First-principles data

When the reaction O-H* + SnBr4 → O-SnBr3* + HBr (first ligand exchange) on (101) surface of α-cristobalite SiO2 with 4.9 Q³ silanols per nm² (1.63 nm² surface cell) is calculated with transition-state theory on rev-vdW-DF2//r²SCAN+rVV10 (remark: r2SCAN+rVV10 missed its lab check on barriers; the products lie above the transition state), the log10 of the rate of crossing the barrier in s⁻¹ (from the gas at 1 Torr, per free site, 100 °C) is -4.4, the log10 of the rate of crossing the barrier in s⁻¹ (from the gas at 1 Torr, per free site, 200 °C) is -3.7, the log10 of the rate of crossing the barrier in s⁻¹ (from the gas at 1 Torr, per free site, 300 °C) is -3.3, the log10 of the rate of crossing the barrier in s⁻¹ (from the gas at 1 Torr, per free site, 400 °C) is -2.9, the log10 of the rate constant of crossing the barrier in s⁻¹ (from the adsorbed state, 100 °C) is 2.4 and the log10 of the rate constant of crossing the barrier in s⁻¹ (from the adsorbed state, 200 °C) is 4.3.
We ran LAK on r²SCAN geometries on an In atom (bonded to 6 O; 2.78 Å from the defect) at an O vacancy (charge +2; the missing O was bonded to 4 In; nearest metals In at 2.3 Å, In at 2.4 Å, In at 2.5 Å, In at 2.8 Å and Zn at 3.4 Å) in amorphous In-Zn oxide (In:Zn = 2:1) (remark: such values missed their lab check, which had only other elements; a learned potential made the glass) and found that its quadrupole coupling C_Q of ¹¹⁵In is -179 MHz.
We ran r²SCAN+rVV10 on the band of the Al-N stretch of N bonded to Al, two C and Hf (mixed with the motion of the slab's own bonds; one mode per cell) at the reacting site after the step Hf(NMe2)4 → Hf(NMe2)3* + NMe2* on clean Al(111) surface (1.1 nm² supercell) (remark: not checked against measurements; the product may have lower forms) and found that its infrared intensity (per cell, field normal to the surface) is 1.0 km/mol.
When monolayer SnSSe on monolayer ZrS2, S-Sn-Se from the bottom, in AbC AbC stacking (sites labeled bottom to top, uppercase for anions and lowercase for cations, strained to the same lattice parameter) is calculated with optB86b-vdW (remark: not checked against measurements; sensitive to the choice of valence shells), the interlayer spacing between the facing atomic planes is 2.907 Å.
When Al on C's site next to Be on C's site in C in Fd-3m (charge +1, spin 1, about C3v symmetry, nucleus: Be with 6 C at 1.66 to 1.85 Å and 1 Al at 1.94 Å, part of the defect, 3.46 Å from the atom with the most spin) is calculated with HSE06, the isotropic ⁹Be hyperfine coupling a is 0.72 MHz, the axial ⁹Be hyperfine coupling b (A∥ = a + 2b) is 0.05 MHz, the quadrupole coupling eQVzz/h of ⁹Be is 1.17 MHz, the field-gradient asymmetry η is 0.00, the net spin on the atom (in its Voronoi cell) is 0.016 electrons and the net s spin on the atom (in its PAW sphere) is -0.001 electrons.
When atomic B adlayer on Rh(100) (1.16 nm² surface supercell) is calculated with RPBE//rev-vdW-DF2 (remark: the surface itself rearranges; may be far too high, as forms that rebuild the surface were set aside), the mean formation energy per adsorbate (23.2 per nm², against BH3(g) and H2(g)) is -1.28 eV.
When the reaction AlH(CH3)2* → AlH(CH3)* + CH3* on Al-terminated NiAl(100) is calculated with RPBE//rev-vdW-DF2 (remark: this method puts whole depositions too far uphill), the reaction energy (each species adsorbed separately) is -0.81 eV.
We ran r2SCAN on MgZnO2:Mo (Pmc2₁, No. 26) with Mo substituting for 3.12% of the Zn (6.6×10²⁰ cm⁻³) (ordered alloy, periodic array of neutral dopants, at the undoped r2SCAN lattice, site symmetry 1, no spin-orbit coupling) (remark: not checked against measurements; another form is close in energy, and other methods may prefer it) and found that its mean energy of the second-lowest majority-spin Mo d level in the conduction band (above the valence band edge) is 3.81 eV, its bottom of the second-lowest majority-spin Mo d level in the conduction band (above the valence band edge) is 3.74 eV, its top of the second-lowest majority-spin Mo d level in the conduction band (above the valence band edge) is 3.89 eV, its filling of the second-lowest majority-spin Mo d level in the conduction band is 0.0 % and its share on Mo of the second-lowest majority-spin Mo d level in the conduction band is 64 %.
We ran ωB97M-V//ωB97X-D3(BJ) on the reactant-side complex (gas-phase ligand exchange, Sn(C2H5)Cl3 + Zn(C2H5)2 → Sn(C2H5)2Cl2 + Zn(C2H5)Cl) (multiplicity = 1) (remark: not checked against measurements) and found that its enthalpy at 298 K relative to the separated reactants is -26.5 kJ/mol.
We ran r2SCAN on a Zn atom (neighbours O at 1.91, 1.98 and 2.05 Å; H at 1.62 Å; nearest metal Zn at 2.76 Å; 1.62 Å from the defect) at an O vacancy with one H 2.6 Å away (charge -1; as H on metal; the missing O was bonded to 2 In and 2 Zn; the metals nearest to the vacant site are In at 1.6 Å, In at 2.0 Å, Zn at 2.2 Å, Zn at 2.3 Å and Ga at 3.4 Å) in amorphous InGaZnO4 of low density (5.24 g/cm³) (remark: such values missed their lab check; a learned potential made the glass; metals trap two of the electrons, and in HSE06 such forms are almost never as stable as charge +1; the sign means little, as η is near 1) and found that its quadrupole coupling C_Q of ⁶⁷Zn is 23.8 MHz and its field-gradient asymmetry η is 0.86.
We ran HSE06 on chlorine substituting for oxygen in amorphous indium gallium zinc oxide (In:Ga:Zn = 1:1:2) (O site with Ga–O = 1.88 Å and Zn–O = 2.02, 2.07, 2.08 Å before defect formation) (remark: a learned potential made the glass; not checked against measurements; one site in one model; one of its charges may have a lower form; may include the glass's own relaxation; in a larger cell the conduction band may take its electrons) and found that its transition level below conduction band (+1/-1) is -1.33 eV.
We ran LAK on r²SCAN geometries on the F-43m InP host with manganese incorporated at 3.12% of the indium lattice positions (6.1×10²⁰ cm⁻³) (neutral-dopant supercell, cell held at the pristine r2SCAN+rVV10 lattice, point symmetry -43m at the site, spin-orbit coupling omitted) (remark: not checked against measurements) and found that its share of the conduction band edge on Mn is 0.4 % and its spin splitting of the conduction band edge (minority minus majority) is 0.005 eV.
We ran r²SCAN+rVV10 on layered hexagonal AlN co-doped with 12.5 cat% Be and 12.5 cat% Ti, held flat (unstressed, disorder represented by a single Al36Be6Ti6N48 quasirandom cell) and found that its volume per cation site is 19.39 Å³ and its c/a ratio is 1.281.
When the reaction CaCl2* + pyridine(g) → CaCl2(py)* (py = pyridine) at a top Ca atom (originally bonded to 5 O) on adsorbate-free CaO(100) (surface unit cell of 1.37 nm²) is calculated with rev-vdW-DF2//r²SCAN+rVV10 (remark: not checked against measurements; a state may be metastable), the reaction energy of the ligand's uptake is -0.82 eV.
When the transition state of the gas-phase silylation Ti(N(CH3)2)4 + SiH2Cl2 → Ti(N(CH3)2)3(SiHCl2) + HN(CH3)2 (singlet path, step 2 of 2) is calculated with ωB97X-D3(BJ), the magnitude of the imaginary frequency is 52 cm-1 and the total Hirshfeld charge on the first reactant's atoms is 0.50 e.
When vacancy-assisted Fe migration in Al3Ni2 in P-3m1 (substituting for Ni, as a complex with a vacant Ni site) is calculated with RPBE on r²SCAN geometries (remark: not checked against measurements), the solute-vacancy binding energy (positive if they attract) is 0.11 eV.
We ran r²SCAN ΔSCF on r²SCAN+rVV10 geometries on an F atom (in F5Mo; bonded to Mo; F-Mo 1.84 Å; one of 3 alike) of reacted MoF6 (split into F5Mo (on O and Y) and F (on Y)) on bare bixbyite Y2O3(111) (coverage 0.52 per nm²) (remark: not checked against measurements; other products may be lower; less sure, as electrons probably drifted into a level that the hole pulls down) and found that its core-level F 1s binding-energy shift (relative to F bonded to Mo in gaseous MoF6) is -2.91 eV and its final-state (screening) part of the F 1s shift (relative to F bonded to Mo in gaseous MoF6) is -1.58 eV.
We ran HSE06 on substitutional F on the N site next to substitutional Ge on the Ga site in wurtzite gallium mononitride in P6_3mc (μ_tot(q = +3) = 0 μB, μ_tot(q = +2) = 1 μB) (remark: one charge is never the lowest (negative U); the pair isn't bound at some charges; from an extrapolated curve; such values missed their lab check) and found that its relaxation energy (charge +2, from the geometry of charge +3) is 1.67 eV.
We ran r²SCAN on r²SCAN+rVV10 geometries on a surface Si atom (bonded to O and 2 Si, and to C of the adsorbate; 1.4 Å below the adsorbate-free surface's top heavy atom) beside reacted NiCp2 (inserted into a surface Si-Si bond) on Si(100)-(2×1), with one OH and one H on each dimer, and every OH on the same side of the row (coverage 0.85 per nm²) (remark: the surface is metastable, as it has a lower form; other products may be lower) and found that its Bader charge of Si (ground state) is 1.52 e and its Bader charge of Si (with the core hole, counting its charge) is 0.35 e.
When HNMe2 adsorbed on fluorinated hexagonal La2O3(0001), with 15.0 F per nm² (molecular adsorbate, areal density 0.83 nm⁻²) is calculated with r²SCAN+rVV10 (remark: one of several forms of this termination; the surface is metastable, as it has a lower form), the net Bader charge on the adsorbate is 0.09 e and the vacuum level shift on adsorption is -0.72 eV.
When substitutional Ag on the Nb site in zeta-diniobium pentoxide is calculated with DD-RSH-CAM (remark: a further charge may be stable), the highest stable charge is 6 e and the lowest stable charge is -4 e.
When an In atom (with a share of the trapped electrons; neighbours O at 2.09, 2.16 and 2.19 Å; nearest metal Zn at 2.71 Å; 2.82 Å from the defect) at an O vacancy holding one H (charge -1; as H on metal; the missing O was bonded to 1 Ga and 3 Zn; nearest metals Zn at 1.7 Å, Ga at 2.1 Å, Zn at 2.5 Å, Zn at 2.8 Å and In at 2.8 Å) in amorphous In-Ga-Zn oxide (In:Ga:Zn = 2:1:2) is calculated with r2SCAN (remark: a learned potential made the glass; it may ionize in a larger cell; metals trap two of the electrons, and in HSE06 such forms are almost never as stable as charge +1), the gain of s electrons in the atom's sphere (relative to the same atom without the defect) is 0.18.
We ran r²SCAN+rVV10 on the Ir(001)/P4mm-PbZr0.5Ti0.5O3(001)/Ir(001) junction in short circuit (16 cation planes thick, ending in (Zr,Ti)O2 below and PbO above, ordered alloy, fcc Ir strained to fit the film, abrupt single-domain model, polarized toward the top interface, planes counted from the interface that the polarization points away from) (remark: not checked against measurements) and found that its mean cation Bader charge in cation plane 13 is 2.45 e, its mean cation Bader charge in cation plane 14 is 1.40 e, its mean cation Bader charge in cation plane 15 is 2.46 e and its mean cation Bader charge in cation plane 16 is 1.06 e.
We ran r²SCAN with half a core hole on an O atom (neighbours Zn at 1.94 Å (which has 4 O), Zn at 1.95 Å (4 O), Zn at 2.02 Å (4 O), In at 2.23 Å (6 O); 3.99 Å from the defect) at an O vacancy (charge 0; the missing O was bonded to 2 In and 2 Zn; nearest metals In at 1.2 Å, Zn at 2.0 Å, In at 2.5 Å, Zn at 2.7 Å and Zn at 3.6 Å) in amorphous indium-zinc oxide (1:5 In:Zn) (1 eV smearing, energy calibration from the experimental ZnO peak position) (remark: such values missed their lab check; a learned potential made the glass) and found that its onset of the O K-edge absorption (where the cross-section reaches 0.25 Mb) is 531.89 eV, its centroid of the O K-edge absorption (over 528 to 548 eV) is 538.75 eV, its peak energy of the O K-edge absorption (1st of 3 peaks) is 534.7 eV, its peak energy of the O K-edge absorption (2nd of 3 peaks) is 537.6 eV and its peak energy of the O K-edge absorption (3rd of 3 peaks) is 544.2 eV.
When an isolated 0.67 nm thick (10-11) slab of titanium in P6_3/mmc (6 atomic layers thick, both Ti surface layers 0.37 Å above the subsurface layer as cut, current in the [1-210] direction at 300 K) is calculated with r2SCAN (remark: not checked against measurements; magnetic here, unlike the bulk, perhaps spuriously; functionals differ widely on its moments; very sensitive to the Fermi level), the ballistic conductance per width (Fermi level shifted by -0.2 eV) is 4.77 G₀/nm, the ballistic conductance per width (Fermi level shifted by -0.1 eV) is 5.64 G₀/nm, the ballistic conductance per width (Fermi level shifted by +0.1 eV) is 4.18 G₀/nm and the ballistic conductance per width (Fermi level shifted by +0.2 eV) is 3.77 G₀/nm.
When orthorhombic antipolar HfO2 (space group No. 61, Pbca) containing indium on 6.25% of its cation sites and charge-balancing oxygen vacancies on 1.56% of its O sites (in-plane lattice fixed to the polar phase's (001) plane at 0% biaxial strain, most stable orientation of this phase, one Hf30In2O63 special quasirandom structure) is calculated with r²SCAN+rVV10 (remark: not checked against measurements), the shortest edge of the pseudocubic cell is 5.028 Å, the middle edge of the pseudocubic cell is 5.042 Å and the longest edge of the pseudocubic cell is 5.232 Å.
When Cu on Si's site in 3C-SiC in F-43m (net spin 2 μB at charge -1 and 1 μB at charge -2) is calculated with DD-r²SCAN (remark: the spin is unsure; such values missed their lab check), the vertical emission energy if radiative (electron capture at charge -1) is 0.20 eV, the vertical photoionization energy (electron release from charge -2) is 0.74 eV, the vertical emission energy if radiative (hole capture at charge -2) is 1.86 eV and the vertical photoionization energy (hole release from charge -1) is 2.40 eV.
When substitutional Sc on the Cd site in cubic cadmium(II) telluride (charge +1, atom: Cd with 4 Te at 2.82 to 2.90 Å, 4.7 Å from the defect) is calculated with r²SCAN ΔSCF (remark: such values missed their lab check, which had only other elements), the core-level Cd 3d binding-energy shift (relative to the perfect crystal) is 0.30 eV, the initial-state part of the Cd 3d shift (relative to the perfect crystal) is 0.30 eV and the final-state (screening) part of the Cd 3d shift (relative to the perfect crystal) is 0.00 eV.
We ran HSE06 on r²SCAN geometries on a Ga atom (neighbours O at 1.79, 1.81 and 1.86 Å; H at 1.71 Å; nearest metal Zn at 3.05 Å; 1.71 Å from the defect) at an O vacancy holding one H (charge +1; as H on metal; the missing O was bonded to 1 In, 1 Ga and 1 Zn; nearest metals Ga at 1.9 Å, In at 2.1 Å, Zn at 2.2 Å, Ga at 3.5 Å and Zn at 3.6 Å) in amorphous 1:4:1 indium-gallium-zinc oxide (remark: such values missed their lab check; a learned potential made the glass; the sign means little, as η is near 1) and found that its quadrupole coupling C_Q of ⁷¹Ga is 28.6 MHz and its field-gradient asymmetry η is 0.93.
We ran r2SCAN on an O atom (bonded to 1 In and 3 Ga; to 1 In and 2 Ga without the defect; 2.99 Å from the defect) at an O vacancy holding two H (charge 0; as two H on metals; the missing O was bonded to 3 Ga; nearest metals Ga at 1.9 Å, Ga at 2.3 Å, Ga at 2.4 Å, Ga at 2.9 Å and Ga at 3.0 Å) in amorphous In-Ga oxide (In:Ga = 1:2) (remark: not checked against measurements; a learned potential made the glass; with the core hole its sign may differ) and found that its initial-state O 1s binding-energy shift (relative to its element's mean in the defect-free film) is 0.44 eV and its initial-state O 1s binding-energy shift (relative to the same atom without the defect) is 0.30 eV.
When substitutional Y on the Hf site next to H in an interstitial position in hafnium(IV) oxide in Pca2_1 (most stable configuration of each charge state) is calculated with HSE06 (remark: not checked against measurements), the relaxation volume (charge 0) is 7.9 Å³, the slope of the formation energy with tensile biaxial strain in the (001) plane (charge 0) is -141 meV/% and the slope of the formation energy with tensile strain under uniaxial stress along [100] (charge 0) is -39 meV/%.
When Mn substituting for In at an intrinsic stacking fault (ISF) on (111) in indium monophosphide in F-43m (-1 charge state, referenced to the corresponding bulk site on the energetically favored side of the polar fault) is calculated with r²SCAN (VASP) (remark: not checked against measurements; uncertain by about 0.005 eV from the potential step across the fault), the site energy (0.4 Å from the fault's middle towards the cation face, in hexagonal stacking) is 0.026 eV, the site energy (3.0 Å from the fault's middle towards the anion face, in hexagonal stacking) is 0.004 eV, the site energy (3.9 Å from the fault's middle towards the cation face, in cubic stacking) is 0.038 eV and the site energy (10.7 Å from the fault's middle towards the cation face, in cubic stacking) is 0.033 eV.